DFT results

With r2SCAN+rVV10, we obtain for the reaction Ru(acac)2(CO)2 → Ru(acac)(CO)2* + acac* (Ru(acac)2(CO)2 = bis(acetylacetonato)dicarbonylruthenium) on bare (111) face of platinum (supercell area of 1.67 nm²) (remark: this method missed its lab check on barriers; a higher saddle may lie on the way; its electronic state is in doubt; the saddle may be that of another motion) a ΔE$_{TS}$ (vs. separated reactants) of -2.04 eV. Calculations on the reaction [C4H7O2]* + HfCl4 → Cl* + [C4H7O2]HfCl3* at a full inhibitor layer of butanoic acid (bound by nPrCOOH → C4H7O2* + ½ H2; 6.1 per nm²), less one molecule per cell, on bare (111) face of copper (supercell area of 1.48 nm²) with optB88-vdW//r2SCAN+rVV10 (remark: not checked against measurements; the top may be a constrained point on the way into the layer) yield a ΔE$_{TS}$ (vs. separated reactants) of 0.55 eV. Calculations on the reaction [C6H6N]* + GaCl3 → Cl* + [C6H6N]GaCl2 at a full inhibitor layer of aniline (bound by aniline + OH* → C6H6N* + H2O; 4.5 per nm²) on amorphous Al$_{2}$O$_{3}$ with 7.2 OH per 100 Å² of surface (supercell area of 1.11 nm²) with r2SCAN+rVV10 (remark: not checked against measurements; an unconfirmed saddle; one patch of a glass that a learned potential made; the slab has a lower form) yield a ΔE$_{TS}$ (vs. separated reactants) of 1.08 eV and an activation barrier relative to the adsorbed state of 1.73 eV. Calculations on the reaction [C5H14NSi]* + Si(OH)(OtBu)3 → OH* + [C5H14NSi]Si(OtBu)3* (Si(OH)(OtBu)3 = tris(tert-butoxy)(hydroxy)silane) at a full inhibitor layer of (dimethylamino)trimethylsilane (bound by SiMe3(NMe2) → SiC5H14N* + ½ H2; 2.0 per nm²) on bare Mo(110) (1.54 nm² cell) with rev-vdW-DF2//r2SCAN+rVV10 (remark: not checked against measurements; from a constrained structure, not a true saddle) yield a ΔE$_{TS}$ (vs. separated reactants) of 3.25 eV and an activation barrier relative to the adsorbed state of 3.90 eV.